Relaxed structures from a DFT study of these cases:
- BaSnO3 (Pm-3m)
- perovskite BaSnO3; stress-free
- ilmenite-type BaSnO3; stress-free
- 4H hexagonal BaSnO3; stress-free
- defect-pyrochlore BaSnO3; stress-free

They can include metastable forms, forms that only their symmetry keeps from distorting, and reference structures, such as a clean host or a free molecule. Many lattices were held, and may come from another functional. Learned potentials proposed many of the starting structures, and made any amorphous part.

A crystal, started in the ilmenite structure (BaSnO3), relaxed in PBEsol with the lattice free:
{"group": "R-3", "cell": {"a": 5.687, "c": 17.137}, "sites": [["Ba", "6c", 0, 0, 0.3713], ["O", "18f", 0.0103, 0.5942, 0.4295], ["Sn", "6c", 0, 0, 0.1607]]}

A crystal, started in the ilmenite structure (BaSnO3), loosely relaxed in r2SCAN+rVV10 with the lattice free:
{"group": "R-3", "cell": {"a": 5.68, "c": 17.179}, "sites": [["Ba", "6c", 0, 0, 0.3716], ["O", "18f", 0.0096, 0.5912, 0.4299], ["Sn", "6c", 0, 0, 0.1609]]}

A crystal, started in the ilmenite structure (BaSnO3), loosely relaxed in LDA with the lattice free:
{"group": "R-3", "cell": {"a": 5.638, "c": 16.935}, "sites": [["Ba", "6c", 0, 0, 0.3708], ["O", "18f", 0.0106, 0.5928, 0.4291], ["Sn", "6c", 0, 0, 0.1604]]}

A crystal, started in the hexagonal perovskite structure (BaSnO3), loosely relaxed in PBEsol with the lattice free:
{"group": "Cmc2_1", "cell": {"a": 5.882, "b": 10.208, "c": 9.993}, "sites": [["Ba", "4a", 0, 0.0167, 0.9852], ["Ba", "4a", 0, 0.328, 0.752], ["O", "4a", 0, 0.1809, 0.2307], ["O", "4a", 0, 0.4688, 0.5281], ["O", "8b", 0.2325, 0.4102, 0.2661], ["O", "8b", 0.249, 0.2148, 0.4889], ["Sn", "4a", 0, 0.3181, 0.3924], ["Sn", "4a", 0, 0.3496, 0.1149]]}

A crystal, started in the hexagonal perovskite structure (BaSnO3), relaxed in PBEsol with the lattice free:
{"group": "Cc", "cell": {"a": 5.912, "b": 10.241, "c": 10.01, "beta": 90.02}, "sites": [["Ba", "4a", 0.004, 0.0003, 0.4661], ["Ba", "4a", 0.0041, 0.3333, 0.7547], ["O", "4a", 0.0371, 0.1808, 0.2654], ["O", "4a", 0.2163, 0.4261, 0.2648], ["O", "4a", 0.2586, 0.1069, 0.7648], ["O", "4a", 0.2732, 0.2699, 0.0126], ["O", "4a", 0.2751, 0.2706, 0.5127], ["O", "4a", 0.4636, 0.0015, 0.5116], ["Sn", "4a", 0.004, 0.333, 0.1234], ["Sn", "4a", 0.004, 0.3337, 0.4031]]}

A crystal, started in the hexagonal perovskite structure (BaSnO3), loosely relaxed in r2SCAN+rVV10 with the lattice free:
{"group": "P31c", "cell": {"a": 5.895, "c": 9.973}, "sites": [["Ba", "2a", 0, 0, 0.4818], ["Ba", "2b", "1/3", "2/3", 0.7563], ["O", "6c", 0.0012, 0.4825, 0.0104], ["O", "6c", 0.165, 0.8059, 0.2624], ["Sn", "2b", "1/3", "2/3", 0.1221], ["Sn", "2b", "1/3", "2/3", 0.4005]]}

A crystal, started in the hexagonal perovskite structure (BaSnO3), loosely relaxed in LDA with the lattice free:
{"group": "Cc", "cell": {"a": 5.849, "b": 10.13, "c": 9.919, "beta": 90.02}, "sites": [["Ba", "4a", 0.4989, 0.1666, 0.745], ["Ba", "4a", 0.499, 0.4997, 0.032], ["O", "4a", 0.0365, 0.4985, 0.9887], ["O", "4a", 0.229, 0.2308, 0.9877], ["O", "4a", 0.2313, 0.2315, 0.4878], ["O", "4a", 0.2442, 0.3949, 0.7355], ["O", "4a", 0.284, 0.0748, 0.2355], ["O", "4a", 0.4686, 0.3201, 0.2348], ["Sn", "4a", 0.4989, 0.167, 0.3768], ["Sn", "4a", 0.4989, 0.1663, 0.0971]]}

A crystal, started in the pyrochlore structure (BaSnO3), relaxed in PBEsol with the lattice free:
{"group": "Fd-3m", "origin": 2, "cell": {"a": 10.809}, "sites": [["Ba", "16d", 0, 0, 0.5], ["O", "48f", 0.0785, 0.375, 0.375], ["Sn", "16c", 0, 0, 0]]}

A crystal, started in the pyrochlore structure (BaSnO3), loosely relaxed in r2SCAN+rVV10 with the lattice free:
{"group": "Fd-3m", "origin": 2, "cell": {"a": 10.799}, "sites": [["Ba", "16d", 0, 0, 0.5], ["O", "48f", 0.0768, 0.375, 0.375], ["Sn", "16c", 0, 0, 0]]}

A crystal, started in the pyrochlore structure (BaSnO3), loosely relaxed in LDA with the lattice free:
{"group": "Fd-3m", "origin": 2, "cell": {"a": 10.712}, "sites": [["Ba", "16d", 0, 0, 0.5], ["O", "48f", 0.0784, 0.375, 0.375], ["Sn", "16c", 0, 0, 0]]}
